Calculated properties

## Bi2CuAgO4 [P-6m2, #187], with the lattice vectors of Y2CuAgO4
LDA results
theoretical bandgap: 0.15 eV

## Ti2Co3Al [P4/mmm, #123], -2.25% equibiaxial strain in (001)
HSE12s results
remark: doubtful
theoretical bandgap: 0.00 eV

## InSnCrCl6 [P3], +1.5% shear strain between [1-100] and [11-20]
HSE06 results
theoretical bandgap: 2.74 eV

## RbAlSe2O8 [P-3m1, #164], P = 8 GPa
mTASK results
effective mass of electrons: 0.58 m_e

## AlVSe4 [P2/m, #10]
rev-vdW-DF2 results
density of states N(E) averaged over approximately EF ± 0.2 eV: 0.470 states/eV per atom
electron spin polarization in an energy window around EF: 29.81 %
maximum site-projected spin moment: 0.290 Bohr magnetons

## Mg3Nb2O8 [C2/m, #12]
WC results
remark: doubtful: it includes the strain energy of another functional's geometry
ΔEf: -2.75 eV/atom

## Pt2ZnPb2 [P-3m1]
PBEsol results
lowest ω_opt(Γ) (< 0 if imaginary): 64.40 cm-1

## TaNb2Cr4Mo [Pmmm, #47]
MACE-MPA-0 (machine-learned potential) results
ΔEf: 0.14 eV/atom

## Pt5GaAs [P4/mmm]
r2SCAN-L results
remark: doubtful: it includes the strain energy of another functional's geometry
ΔEf: -0.32 eV/atom

## K2TeCl4I2 [I4/mmm]
r²SCAN results
cell volume per atom: 34.5 Å³/atom

## ordered Al0.25In0.5Ga0.25N [I-4, #82]
r²SCAN results
cell volume per atom: 13.0 Å³/atom

## BaIrSiO6 [P312, #149]
LDA results
net magnetic moment μ: 0.08 μB/atom

## Fe2Pt3Ni7 [C2/m, #12]
PBEsol results
longitudinal wave speed cL in a polycrystal: 5.422 km s⁻¹
polycrystalline transverse sound velocity: 2.908 km s⁻¹
Debye temperature from elastic constants: 424.2 K

## Ti4CdSb [P-6m2]
r²SCAN results
calculated density: 6.550 g/cc
mean distance to the closest neighbouring atom: 2.725 Å
lattice parameter a: 4.714 Å
c-axis length: 5.607 Å
mean distance d_avg of the 11 nearest atoms from the Cd site: 2.931 Å

## La4Pb2O [I4/mmm], on the lattice of La4Sn2O
r²SCAN results
remark: doubtful: the average over energy may be far from the value at the Fermi level itself, and can even change the other way
density of states N(E) averaged over approximately EF ± 0.2 eV: 1.181 states/eV per atom

## Ni2PtAl3 [P3m1, #156]
MACE-MPA-0 (machine-learned potential) results
cell volume per atom: 13.7 Å³/atom